CH2C(C)CC(CH)CH2* → CH2C(C)CC(CH)CH* + H* on Ru(10-15) | rev-vdW-DF2 (remark: this method missed its lab check) | activation energy from the adsorbed reactant: 1.01 eV
elementary step Mo(C2H5)F4* + * → MoF4* + C2H5* on Mo(110) | r2SCAN+rVV10//rev-vdW-DF2 (remark: the same calculation in rev-vdW-DF2 missed its lab check; DFT didn't follow the whole path) | activation energy from the adsorbed reactant: 0.24 eV